Computed values

Calculations on SrNiTeO₆ (space group P312, #149) with DFT (r2SCAN) yield a theoretical band gap of 1.70 eV. With HISS, we obtain for Mg5Cu3 (space group Cmmm) (on the lattice of Mg5Au3) a theoretical band gap of 0.00 eV. With PBEsol+DMFT, we obtain for Cs₂RbRhCl₆ (space group Fm3̄m, #225) ([110]–[001] shear strain: +4.5%) a theoretical band gap of 2.12 eV. With DD-RSH-CAM, we obtain for Sr₂BiSbO₆ (space group R3̄, #148) (pressure: 2 GPa) a theoretical band gap of 4.18 eV. Calculations on RbLiCdO₂ (space group C2/m, #12) (+2% isotropic strain within the (001) plane) with hybrid DFT (HSE06) yield a theoretical band gap of 2.57 eV. With HISS+SOC, we obtain for TaNbVN3 (space group P3) a theoretical band gap of 0.00 eV. Calculations on Li₂NaInCl₆ (space group R3, #146) (-0.8% isotropic strain within the (101̄0) plane) with evGW@r2SCAN yield a theoretical band gap of 7.34 eV. With DFT (r2SCAN), we obtain for Zn3Sn3SbP5 (space group Cm) a theoretical band gap of 0.00 eV. With hybrid DFT (HSE06), we obtain for stannite Cu₂ZnGeS₄ (space group I4̄2m, #121) (+0.8% uniaxial deformation along [001]) a theoretical band gap of 1.70 eV. In experiments on unstrained Cu2ZnGeS4 (stannite, I-42m), the band gap is 2.25 eV (300 K, direct). Calculations on MoAl (space group Cm, #8) (with the lattice vectors of VAl) with HISS yield a theoretical band gap of 0.00 eV. Calculations on AuCu₃ (space group P6₃/mmc, #194) (with the lattice vectors of PdCu₃) with HSEsol yield a theoretical band gap of 0.00 eV. When unstrained AuCu3 (phase not stated) is measured, the band gap is 0 eV (metallic, no gap). With DD-RSH-CAM, we obtain for Ba₂SrO₃ (space group Cmcm, #63) (pressure: 1.5 GPa) a theoretical band gap of 5.28 eV. Calculations on KNaSr2Br6 (space group R3) with DFT (r2SCAN) yield a theoretical band gap of 5.21 eV. With DFT-PBEsol, we obtain for Hg5SSe4 (space group I4/mmm) a theoretical band gap of 0.00 eV. Calculations on Sr₆Pb₂SO (space group Fm3̄m, #225) with hybrid DFT (HSE06) yield a theoretical band gap of 0.29 eV. With hybrid DFT (HSE06), we obtain for GaAlB2N4 (space group R3m) (+1% biaxial strain in the (0001) plane, other dimensions held) a theoretical band gap of 4.08 eV. Calculations on ZrS₂ (space group P6₃mc, #186) (+2% uniaxial deformation along [112̄0]) with HSE06+D3 yield a theoretical band gap of 1.91 eV. Experimentally, ZrS2 (P-3m1) has a band gap of 1.68 eV (n-type). With TASK, we obtain for Al2BP3 (space group P3m1) (-1.5% biaxial strain in the (0001) plane, other dimensions held) a theoretical band gap of 1.61 eV. With SCAN0, we obtain for IrTaO₄ (space group I4₁md, #109) a theoretical band gap of 3.56 eV. Calculations on Ag2ScF5 (space group Immm) (on the lattice of Ag2AlF5) with DFT-PBEsol yield a theoretical band gap of 1.27 eV. With MS-B86bl, we obtain for In₃P₂As (space group P3̄m1, #164) a theoretical band gap of 0.00 eV. With GW (G0W0 from PBEsol), we obtain for anatase-type SnO2 (space group I41/amd) a theoretical band gap of 3.28 eV. When SnO2 (rutile, P42/mnm) is measured, the band gap is 3.54 eV (298 K, direct). Calculations on Li₂InBS₄ (space group I4̄, #82) with DFT-PBEsol yield a theoretical band gap of 2.98 eV. With PBEsol+DMFT, we obtain for ordered Hf₀.₅Ti₀.₅WO₄ (space group Cmmm, #65) a theoretical band gap of 0.00 eV. Calculations on Y₃PtAl₃Si₂ (space group P6̄2m, #189) with SG4 yield a theoretical band gap of 0.00 eV. Calculations on GaAl₂P₂As (space group P3m1, #156) ((0001) plane strained biaxially by +2.25%, remaining dimensions unchanged) with PBEsol+SOC yield a theoretical band gap of 1.21 eV. With DFT (LDA), we obtain for ordered Sr₂Zn₀.₅Cd₀.₅PAs (space group Pm, #6) a theoretical band gap of 0.34 eV. Calculations on CsRbYInO₄ (space group P2/m, #10) with DD-RSH-CAM yield a theoretical band gap of 5.40 eV. Calculations on L21 MnPd₂In (+1.5% isotropic strain within the (001) plane) with hybrid DFT (HSE06) yield a theoretical band gap of 0.00 eV. Calculations on Ag4Pb2S2Te3Se (space group P1) with HISS (remark: doubtful) yield a theoretical band gap of 0.39 eV. With PBEsol+SOC, we obtain for ordered MgSe₀.₅Te₀.₅ (space group I4̄2d, #122) ((001) plane strained biaxially by +2.4%, remaining dimensions unchanged) a theoretical band gap of 1.83 eV. With DFT-PBEsol, we obtain for MgAl₂ZrO₆ (space group P3̄m1, #164) a theoretical band gap of 1.77 eV.